{"formula": "GdBi2O4Br", "sg": "P4/mmm", "xc": "DFT (r2SCAN)", "in-plane (ab) hole effective mass [m0]": 1.1, "hole effective mass along c [m0]": 1.0}
{"formula": "BaEu2PtO5", "sg": "P-4b2", "xc": "DFT (r2SCAN)", "logarithmic derivative of the magnetic moment with respect to volume": 0.26, "bulk modulus B [GPa]": 124}
{"formula": "Fe3Co4Si", "sg": "I4/mmm", "xc": "DFT (r2SCAN)", "cell volume per atom [Å³ per atom]": 11.2}
{"formula": "C5H3Ag2N3O5", "sg": "P21/c", "xc": "r2SCAN+rVV10", "m_h* (⊥ ab plane) [m0]": 6.9, "effective mass of holes in the b direction [m0]": 7.5, "hole effective mass along a [m0]": 12}
{"formula": "SrPd4In8", "sg": "I4/mmm", "xc": "DFT (r2SCAN)", "Re(ε) at 633 nm": -10, "absorptive part ε_2 of the complex permittivity for 633 nm light": 22}
{"formula": "LaAgAl3", "sg": "I4mm", "xc": "DFT (r2SCAN)", "resistivity–mean free path product along the worst axis [×10⁻¹⁶ Ω m²]": 26.0}
{"formula": "Fr2AgCmBr6", "sg": "Fm-3m", "xc": "r2SCAN+rVV10 shifted to the HSE06 gap", "RI (long-wavelength limit)": 1.82, "ε_inf": 3.30, "index of refraction at 589 nm": 1.85, "Abbe no.": 37, "E_onset (direct absorption, α = 1/μm) [eV]": 5.04, "computed absorption onset relative to the band gap [eV]": 0.95}
{"formula": "Ag2In8Ga3", "sg": "Cmmm", "xc": "DFT (r2SCAN)", "mean net atomic charge of Ag from Bader analysis [e]": -0.50, "mean net atomic charge of In from Bader analysis [e]": 0.20, "mean net atomic charge of Ga from Bader analysis [e]": -0.21}
{"formula": "Sr2InGa7", "sg": "P-4m2", "xc": "DFT (r2SCAN)", "distance between nearest gallium atoms [Å]": 2.50, "d_NN(In–Ga) [Å]": 2.72, "d_NN(Sr–Ga) [Å]": 3.41}
{"formula": "KPdSb2", "sg": "R3m", "xc": "r2SCAN+rVV10", "mean K Bader volume [Å³]": 23.6, "mean Pd Bader volume [Å³]": 21.4, "mean Sb Bader volume [Å³]": 34.7}
{"formula": "Sc2V4Ga3N3", "sg": "C2/c", "xc": "DFT (r2SCAN)", "DOS at the Fermi level [per eV per atom]": 0.44}
{"formula": "TbCoSi", "sg": "Pnma", "xc": "DFT (r2SCAN)", "plasma frequency [eV]": 2.17, "v_F,rms [×10⁵ m/s]": 2.25, "ρλ [×10⁻¹⁶ Ω m²]": 25.7, "smallest intraband plasma frequency [eV]": 2.12, "maximum Drude plasma frequency [eV]": 2.20, "product of resistivity and electron mean free path along the most favourable axis [×10⁻¹⁶ Ω m²]": 24.3}
{"formula": "K2NbSi6O15", "sg": "P-1", "xc": "DFT (r2SCAN)", "300 K effective density of valence-band states N_V [cm^-3]": 8.3e+20}
{"formula": "MgHgS2", "sg": "I-42d", "xc": "DFT (r2SCAN)", "cell volume per atom [Å³ per atom]": 24.2}
{"formula": "ScNbRu2", "sg": "Pmma", "xc": "DFT (r2SCAN)", "plasma frequency [eV]": 4.23, "v_F,rms [×10⁵ m/s]": 6.34, "ρλ [×10⁻¹⁶ Ω m²]": 18.1, "smallest intraband plasma frequency [eV]": 3.60, "maximum Drude plasma frequency [eV]": 4.60, "product of resistivity and electron mean free path along the most favourable axis [×10⁻¹⁶ Ω m²]": 15.3}
{"formula": "TaIrAl", "sg": "I4mm", "xc": "DFT (r2SCAN)", "zz component of the Ta electric-field-gradient tensor in its principal axis system [×10²¹ V/m²]": 12.4, "asymmetry parameter of the electric field gradient at Ta": 0.00, "absolute value of eQV_zz/h at the tantalum nucleus [MHz]": 952, "frequency of the uppermost Ta NQR line [MHz]": 204, "zz component of the Al electric-field-gradient tensor in its principal axis system [×10²¹ V/m²]": -1.16, "asymmetry parameter of the electric field gradient at Al": 0.00}